Computed values

1. HfZrN2 (Cm, #8): PBE formation enthalpy -1.77 eV atom⁻¹
2. Cd3HgO4 (C2/m): PBE formation enthalpy -0.79 eV atom⁻¹